Simulation summary

[GGA-PBEsol] β-Si3N4(0001) surface terminated with 6.0 NH2 and 6.0 NH per nm², band of the Si-N stretch of NH2 bonded to Hf and Si (3 modes per cell) at the reacting site before the step N-H* + N-Hf(NH2)3* → (N)2Hf(NH2)2* + NH3 (earlier: HfCl4 binds at N-H and loses Cl as HCl, then NH3 replaces the grafted group's Cl with NH2, releasing HCl (three times)), 1.5 nm² per periodic cell: mean bond distance of the stretching bonds = 1.772 Å
[GGA-PBEsol] bare Ru(0001), band of the W-Cl stretch of Cl bonded to W (one mode per cell) at the reacting site after the step WCl4* → WCl3* + Cl* (earlier: WCl5 dissociates at its bond to Cl), 1.0 nm² cell (remark: the product may have lower forms): mean bond distance of the stretching bonds = 2.307 Å
[GGA-PBEsol] α-cristobalite SiO2(101) with 4.9 single silanols per nm², band of the O-H stretch of weakly hydrogen-bonded OH bonded to Si (the higher in wavenumber of 2 such; 3 modes per cell) at the reacting site before the step O-H* + Hf(OMe)4 → O-Hf(OMe)3* + MeOH, 1.6 nm² cell: mean bond distance of the stretching bonds = 0.979 Å
[r2SCAN+rVV10] amorphous HfO2 surface carrying 6.7 × 10¹⁴ OH/cm², band of the Hf-Cl stretch of Cl bonded to Hf (one mode per cell) at the reacting site after the step O-H* + O-HfCl3* → (O)2HfCl2* + HCl (earlier: HfCl4 binds at O-H and loses Cl as HCl), 1.2 nm² per periodic cell (remark: one small patch, and a learned potential made the glass; the product may have lower forms): mean bond distance of the stretching bonds = 2.421 Å, interatomic force constant along the bond axis, from the Cartesian Hessian = 9.0 eV/Å²
[rev-vdW-DF2] amorphous InGaZnO4 with 6.9 OH per nm², band of the O-C stretch of CH2 bonded to C and O (mixed with the C-C stretch of CH3 bonded to C; 2 modes per cell) at the reacting site after the step O-H* + Si(OEt)4 → O-Si(OEt)3* + EtOH, 1.2 nm² cell (remark: one small patch, and a learned potential made the glass; the product may have lower forms): mean bond distance of the stretching bonds = 1.449 Å
[r2SCAN+rVV10] bare Mo(110), band of the symmetric C-H stretch of CH3 bonded to N (one mode per cell) at the reacting site after the step NMe2* → MeN=CH2* + H* (earlier: NMe2 is adsorbed alone), 1.1 nm² cell (remark: the product may have lower forms): mean bond distance of the stretching bonds = 1.096 Å, interatomic force constant along the bond axis, from the Cartesian Hessian = 29.0 eV/Å²
[rev-vdW-DF2] clean Si(001)-2×1, band of the antisymmetric C-H stretch of CH3 bonded to Ge (2 modes per cell) at the reacting site after the step GeH3CH3(g) → GeH2CH3* + H* (at the two atoms of one dimer (bare Si and bare Si)), 2.4 nm² cell (remark: the product may have lower forms): mean bond distance of the stretching bonds = 1.101 Å
[r2SCAN+rVV10] clean α-Al2O3(0001) surface, band of the Al-F stretch of F bonded to Al (one mode per cell) at the reacting site after the step MoF6 → MoF5* + F*, 1.4 nm² per periodic cell (remark: the product may have lower forms): mean bond distance of the stretching bonds = 1.667 Å, interatomic force constant along the bond axis, from the Cartesian Hessian = 24.2 eV/Å²